Calculated properties

β-ZrF4(100) surface, ligand transfer F* + CH3OH → OCH3* + HF, which hands OCH3 to a top Zr atom (originally bonded to 6 F), 1.54 nm² surface cell; ωB97M-V//r2SCAN+rVV10 (remark: r2SCAN+rVV10 missed its lab check on barriers; the saddle may be that of another motion); reaction barrier with respect to the adsorbed reactant 1.27 eV; relative energy of the transition state, with the separated reactants as zero -0.28 eV; reverse barrier from the adsorbed products 0.11 eV; highest overall barrier between any state and a later state, with the desorption step counted 1.49 eV